thermal (plasma-free) ALD of Mo on Mo(110), MoO₂Cl₂ + B₂H₆ chemistry, doses: 10 Pa for 2 s then 100 Pa for 10 s, with 5 s purges; a mean-field microkinetic model on optB88-vdW//rev-vdW-DF2 (worse than guessing on published processes) (remark: this model missed its lab check; saturation is unsure, as dense layers rebuild the surface; no growth of Mo, with solid B6O favoured; that may be false, as this functional puts deposition too far uphill); net areal density of Mo atoms added per cycle at 100 °C: 0.00 atoms/nm²
an adlayer of Me-amd on Rh(111), 1.01 nm² cell, Me-amd: N,N'-dimethylacetamidinate; r2SCAN+rVV10//rev-vdW-DF2 (remark: not checked against measurements; the slab's lower magnetic state isn't used); integral formation energy per adsorbate at 1.0 nm⁻² coverage, vs. CH₄(g), NH₃(g) and H₂(g): 3.30 eV; integral formation energy per adsorbate at 2.0 nm⁻² coverage, vs. CH₄(g), NH₃(g) and H₂(g): 3.38 eV; integral formation energy per adsorbate at 3.0 nm⁻² coverage, vs. CH₄(g), NH₃(g) and H₂(g): 3.50 eV; integral formation energy per adsorbate at 4.0 nm⁻² coverage, vs. CH₄(g), NH₃(g) and H₂(g): 3.82 eV
bixbyite indium oxide (Ia3̄, cubic), O self-interstitial, total magnetization (μB): 1 for q = -1, 0 for q = -2; DD-r2SCAN (remark: one charge is never the lowest (negative U)); total mass-weighted distortion ΔQ (-1/-2): 3.55 amu^½ Å; maximum atomic displacement between charge states -1 and -2: 0.23 angstrom
bond scission of adsorbed CH₂C(CH₂)O that gives CH₂C(CH)O* and H* on ruthenium (101̄5); harmonic transition-state theory on RPBE//rev-vdW-DF2; 200 °C forward rate constant, log10(k/s⁻¹): 3.9; 300 °C forward rate constant, log10(k/s⁻¹): 5.5; 400 °C forward rate constant, log10(k/s⁻¹): 6.6; log10(k_rev/s⁻¹) at 300 °C, per site at unit coverages: 4.2
antipolar o-Hf₀.₅Zr₀.₅O₂ (100) film (Pbca, freestanding, 6 cation layers thick), +3% equibiaxial strain, adsorbate-free, plane-by-plane Hf/Zr alternation, hkl relative to a 10.0 × 5.2 × 5.1 Å cell; r2SCAN+rVV10 (remark: not checked against measurements); E_surf (mean of both faces, relative to the equally strained crystal): 2.03 J m-2; E_rel (ref. bulk m-phase, P21/c, at zero strain): 692.2 meV per cation; energy of the corresponding bulk at the same strain with respect to unstrained monoclinic (P21/c) bulk: 98.7 meV per cation; absolute value of the vacuum-level discontinuity across the film: 0.00 eV
SiBr2I adsorbed on Si-terminated TaSi2(10-12); optB88-vdW//rev-vdW-DF2 (remark: the same calculation in rev-vdW-DF2 missed its lab check; some starts fell apart, so it may be short-lived); E_form using HBr, SiH₄, HI and H₂ gases as references: -3.59 eV
reaction Al(EtCp)(CH3)* → Al(CH3)* + (EtCp)* on Al/Ir-terminated IrAl(110); harmonic transition-state theory on rev-vdW-DF2 (remark: this method missed its lab check on barriers); 200 °C forward rate constant, log10(k/s⁻¹): 9.8; 300 °C forward rate constant, log10(k/s⁻¹): 10.3; 400 °C forward rate constant, log10(k/s⁻¹): 10.7; log10(k_rev/s⁻¹) at 300 °C, per site at unit coverages: 9.1
HfO₂(1̄11) (monoclinic, clean surface), surface Hf atom (bonded to 6 O, and to F of the adsorbate; 0.9 Å below the adsorbate-free surface's top heavy atom; one of 3 alike) beside reacted F2 (split into 2 × F (on Hf)), surface coverage 0.76 nm⁻²; r2SCAN ΔSCF on r2SCAN+rVV10 geometries (remark: its lab check passed, but had no case like this; its calibration, in a metal, may not carry over; other products may be lower; less sure for a transition metal in a compound); Hf 4f7/2 XPS peak position on a binding-energy scale zeroed at the adsorbate-free surface's vacuum level and calibrated with one measured line: 21.55 eV